Relaxed structures from a DFT study of these cases:
- bulk polar (Pca21) Hf0.5Zr0.5O2; ordered alloy, stress-free
- bulk hcp Ru; stress-free
- a shorted capacitor of polar (Pca21) Hf0.5Zr0.5O2 (111) between Ru(0001) electrodes; 6 cation planes thick, ordered alloy, hcp Ru strained to fit the film, abrupt single-domain model

They can include metastable forms, forms that only their symmetry keeps from distorting, and reference structures, such as a clean host or a free molecule. Many lattices were held, and may come from another functional. Learned potentials proposed many of the starting structures, and made any amorphous part.

A periodic stack of film and electrode (12 Hf, 47 O, 42 Ru and 12 Zr atoms), relaxed in r2SCAN+rVV10 with its third lattice vector free:
113
Lattice="-3.4862 6.227 0 -7.2698 0 0 1.7927 1.8564 30.7211" pbc="T T T"
Hf -8.925 3.219 0.164
O -3.489 1.992 0.49
O -9.011 5.379 0.926
O -6.91 2.938 0.963
O -0.621 0.397 1.707
O -4.561 3.765 1.922
O -6.784 6.221 2.07
O -1.835 3.2 2.263
O -5.447 1.169 2.767
Hf -3.53 2.041 2.752
Zr -7.259 2.092 2.893
Zr -8.645 5.276 2.996
Hf -5.14 5.345 3.084
O -6.91 4.11 3.502
O -1.737 1.208 3.809
O -3.196 5.113 3.878
O -4.082 2.541 4.63
O -8.043 5.851 4.954
O -6.805 2.117 5.062
O -5.324 5.328 5.214
O -1.667 3.302 5.665
Hf -6.991 4.142 5.728
Zr -3.48 4.218 5.839
Zr -1.383 1.169 5.926
Hf -5.14 1.252 6.028
O -3.13 6.232 6.447
O -3.196 1.031 6.83
O -5.209 3.331 6.756
O -7.565 4.646 7.604
O -0.766 1.762 7.888
O -3.013 4.234 7.998
O -5.328 1.22 8.158
O -5.157 5.438 8.566
Hf -3.217 6.265 8.68
Zr -6.978 6.33 8.781
Zr -4.875 3.307 8.868
Hf -1.349 3.378 8.977
O -3.125 2.12 9.391
O -8.712 5.452 9.722
O -6.671 3.17 9.805
O -3.817 6.798 10.547
O -4.208 3.957 10.756
O -6.508 6.293 10.933
O -1.523 3.365 11.114
O -5.158 1.31 11.484
Hf -3.224 2.153 11.544
Zr -6.984 2.21 11.748
Zr -8.32 5.391 11.829
Hf -4.827 5.488 11.957
O -6.54 4.231 12.451
O -1.541 1.368 12.628
O -2.863 5.391 12.779
O -3.973 2.898 13.251
O -7.627 6.174 13.75
O -6.581 1.926 13.874
O -4.944 5.615 14.138
O -1.269 3.623 14.196
Zr -3.22 4.25 14.585
Zr -1.129 1.427 14.745
Hf -6.765 4.476 14.666
Hf -4.841 1.485 14.831
O -2.955 2.098 15.333
O -5.075 3.511 15.378
Ru -7.176 5.402 17.329
Ru -9.223 7.114 17.338
Ru -2.992 1.839 17.378
Ru -0.431 2.738 17.372
Ru -5.106 3.626 17.402
Ru -2.423 4.542 17.384
Ru -4.453 6.295 17.364
Ru 0.038 1.233 19.436
Ru -4.623 2.105 19.402
Ru -1.979 3.019 19.431
Ru -6.661 3.921 19.423
Ru -4.009 4.792 19.43
Ru -6.053 6.558 19.409
Ru -1.408 5.68 19.474
Ru -3.064 1.827 21.511
Ru -0.434 2.725 21.524
Ru -5.091 3.605 21.511
Ru -2.477 4.496 21.531
Ru -7.116 5.395 21.524
Ru -4.516 6.278 21.522
Ru -9.158 7.175 21.524
Ru -1.977 3.008 23.65
Ru -4.031 4.786 23.648
Ru -4.616 2.112 23.659
Ru -6.656 3.9 23.661
Ru -1.404 5.688 23.677
Ru -6.069 6.554 23.664
Ru -3.429 7.459 23.678
Ru -3.037 1.838 25.741
Ru -5.101 3.609 25.744
Ru -2.474 4.498 25.739
Ru -0.445 2.706 25.797
Ru -7.144 5.368 25.794
Ru -4.485 6.268 25.767
Ru -1.888 7.17 25.824
Ru -3.995 4.787 27.735
Ru -6.032 6.539 27.743
Ru -4.505 2.211 27.784
Ru -1.978 2.987 27.767
Ru -6.635 3.836 27.808
Ru -1.453 5.668 27.855
Ru -3.509 7.422 27.888
O -5.999 6.297 29.706
O -3.824 2.911 29.895
O 0.742 3.469 29.852
O -1.47 6.032 29.959
O -3.646 7.186 30.25
Zr -3.374 5.028 30.626
Hf -1.715 8.034 30.583
Zr -5.524 8.051 30.664
